When Rh (Fm-3m) (+2% biaxial strain in the (110) plane, other dimensions held) is calculated with AM05, the N(E) within ~0.2 eV of EF is 1.379 states/eV per atom, the ⟨vF⟩ is 5.835 10⁵ m/s, the E_strained − E_unstrained is 22.06 meV per atom and the avg. in-plane stress (+ = tension) is 12.93 GPa.